Computed values

Task: estimate the GGA-PBEsol result for an ultrathin sheet of TiSe2.
Answer: work function φ 5.49 eV

Task: estimate the PET-OMat-S (machine-learned potential) result for SnGeSeS3 (P1).
Answer: GH 8.66 GPa, Young's modulus (Voigt–Reuss–Hill average) 21.35 GPa, maximum phonon frequency at Γ (simulation cell) 366.1 cm^-1 and formation energy referenced to the I-4 phases of SnGeS4 and SnGeSe4 1.727 meV/atom

Task: estimate the GGA-PBE result for the (111) surface of fluorite-type CoSi2 (Fm-3m) (15.3 Å film).
Answer: mean density of states in a window of roughly ±0.2 eV centred on EF 0.450 states/eV per atom

Q: What does PBE+D3 give for the (010) surface of SiCO4 (Cc) (7.8 Å film)?
A: The calculated electronic band gap is 5.59 eV.

Q: What does PBE+D3(BJ) give for Si substituting for As in zinc-blende AlAs (F-43m) (1 in 16)?
A: The calculated width of the largest electronic gap close to EF is 1.322 eV and the calculated HOMO-LUMO energy gap ΔEHL is 0.000 eV.
When undoped AlAs (zinc blende, F-43m) is measured, the band gap is 2.2 eV (300 K).

Task: estimate the HSE06 result for Ag6LiNaI8 (No. 216).
Answer: calculated electronic band gap 3.01 eV

Task: estimate the GGA-PBE result for a (001)-oriented surface of Ge (18.7 Å film with H-terminated surfaces).
Answer: E_vac − E_CBM 4.11 eV

Task: estimate the LAK result for Cd2MgS3 (No. 8).
Answer: directional harmonic mean hole mass ⟨1/mh*⟩⁻¹ 0.580 m₀

Q: What does GGA-PBE give for NbC (No. 216)?
A: The unit cell dimension a is 4.837 Å.

Q: What does r2SCAN+D4 give for an ultrathin sheet of In2Bi2As3Br3 (No. 8) (2-layer slab) (remark: doubtful)?
A: The work function φ is 5.32 eV.

Q: What does rev-vdW-DF2 give for MoSSe (P3m1) (remark: doubtful: it includes the strain energy of another functional's geometry)?
A: The E_form is -0.85 eV/atom.

Task: estimate the revTPSS result for a (010)-oriented surface of In3AsSb2 (No. 44) (13.5 Å thick layer).
Answer: calculated minimum vertical band gap 0.411 eV

Q: What does r²SCAN give for a (100)-oriented surface of TiHfGeSi3 (No. 5) (4.3 Å thick layer)?
A: The mean density of states in a window of roughly ±0.2 eV centred on EF is 0.487 states/eV per atom.

Task: estimate the WC result for a (110)-oriented surface of CsCl-type ZnAu (9.0 Å thick layer).
Answer: work function φ 4.81 eV

Task: estimate the PBE0@PBE result for a (010)-oriented surface of Al2Ga2InAs5 (No. 8) (8.2 Å thick layer).
Answer: E_vac − E_CBM 3.41 eV

Task: estimate the HSE06@PBE result for Pb_Bi in BiK3O3 (No. 198) (1-in-4 replacement).
Answer: calculated width of the largest electronic gap close to EF 2.661 eV, calculated HOMO-LUMO energy gap ΔEHL 1.401 eV, net μ_spin per cell 1 Bohr magnetons and maximum spin magnetic moment on a single atom 0.135 Bohr magnetons